* amorphous Ga-Zn oxide (Ga:Zn = 5:1), Ga atom (bonded to 4 O at 1.79 to 1.89 Å) (the lower in coupling of 2 such), defect-free, quenched sample 2: r2SCAN (remark: such values missed their lab check; a learned potential made the glass) quadrupole coupling C_Q of ⁷¹Ga 10.8 MHz, field-gradient asymmetry η 0.78
* amorphous InGaZnO4 (cooled at 270 K/ps), Ga atom (neighbours O at 1.81, 1.85 and 1.99 Å; H at 1.55 Å; nearest metal Zn at 2.70 Å; 1.55 Å from the defect) at interstitial H (charge -1; as H on metal; nearest metals Ga at 1.6 Å, Zn at 3.0 Å, In at 3.0 Å, Zn at 3.1 Å and Ga at 3.2 Å): r2SCAN (remark: such values missed their lab check; a learned potential made the glass; usually not the lowest form at this charge; includes a lasting rearrangement of the glass) quadrupole coupling C_Q of ⁷¹Ga 33.7 MHz, field-gradient asymmetry η 0.68
* amorphous In-Ga-Zn oxide (In:Ga:Zn = 1:3:2), Ga atom (bonded to 4 O; 3.88 Å from the defect) at interstitial H (charge -1; as H on metal; nearest metals Zn at 1.7 Å, In at 1.8 Å, Ga at 2.8 Å, In at 3.2 Å and Zn at 3.2 Å): r2SCAN (remark: such values missed their lab check; a learned potential made the glass; the structure isn't a minimum in HSE06; usually not the lowest form at this charge) quadrupole coupling C_Q of ⁷¹Ga 17.1 MHz, field-gradient asymmetry η 0.69
* am-Ga₂O₃, Ga atom (bonded to 4 O; 3.25 Å from the defect) at an O vacancy holding one H (charge -1; as H on metal; the missing O was bonded to 3 Ga; nearest metals Ga at 1.3 Å, Ga at 1.8 Å, Ga at 2.5 Å, Ga at 3.0 Å and Ga at 3.1 Å): r2SCAN (remark: such values missed their lab check; a learned potential made the glass; metals trap two of the electrons, and in HSE06 such forms are almost never as stable as charge +1) quadrupole coupling C_Q of ⁷¹Ga -6.8 MHz, field-gradient asymmetry η 0.71